Computed values

ZnTe (P63mc), at 4 GPa by HSE06 -> lowest zone-centre optic mode frequency (negative when imaginary) 25.55 cm^-1
rhombohedral PbGe<sub>7</sub> (R3, rhombohedral) by PET-OMat-S (machine-learned potential) -> ΔE<sub>f</sub> 0.17 eV atom⁻¹
rhombohedral PbSnSSe (R-3m, rhombohedral), -2% equibiaxial strain in (0001) by PET-MAD-S 1.6 (machine-learned potential) -> lowest zone-centre optic mode frequency (negative when imaginary) 10.23 cm^-1
monoclinic SrIn<sub>2</sub>I<sub>4</sub> (C2/m, monoclinic), under 4 GPa by AM05 -> calculated lowest direct band-gap energy E<sub>dir</sub> 1.634 eV
trigonal CaMg<sub>2</sub>N<sub>2</sub> (P-3m1, trigonal), -0.75% [0001] uniaxial strain by PBEsol -> strain-induced change in total energy 0.367 meV/atom, stress along the uniaxial loading direction (positive for tension) -1.149 GPa
Sn4S2SeTe (C2/m) by HSE06 -> mean atomic volume 27.0 Å^3/atom
V3PdN (Pm-3m) by PET-OMAD-S (machine-learned potential) -> polycrystalline P-wave velocity 6.589 km s⁻¹, transverse elastic wave velocity in the polycrystal 3.165 km s⁻¹, elastic Debye temperature θ<sub>D</sub> 466.1 K
La2SbSe (P4/mmm) by PBEsol -> ρ(300 K) 24.7 micro-ohm cm
tetragonal K<sub>5</sub>CuO<sub>2</sub>Te (P4/mmm, tetragonal) by PBEsol (remark: doubtful) -> m<sub>h</sub>* (harmonic average over directions) 2.699 m_0
orthorhombic PbGeSiN<sub>4</sub> (Imma, orthorhombic) by r2SCAN (remark: doubtful) -> mean κ<sub>lat</sub> (T = 300 K) 6.045 W m⁻¹ K⁻¹
tetragonal AgPt<sub>2</sub>Zn (I-4m2, tetragonal), constrained to the RhPt<sub>2</sub>Zn lattice by r2SCAN -> calculated E<sub>g</sub> 0.00 eV
NiSn4 (I4/mmm), -2.4% biaxial strain in the (001) plane by optB88-vdW -> mean atomic volume 23.6 Å^3/atom